Simulation summary

DFT-r2SCAN predicts that the recoil ejection of AlF from the surface of fluorinated α-Al2O3(0001), with 5.1 terminal F and 5.1 bridging F per nm² (kick along the outward normal to the group AlF as a whole, which has 2 Al-O and 1 Al-F bonds to the surface and whose Al lies 1.61 Å below the highest atom, 1.37 nm² cell at 0 K) (remark: on a coarse k-mesh that may miss the band edges) has a calculated band-gap energy of the slab before the impulse is applied of 6.56 eV.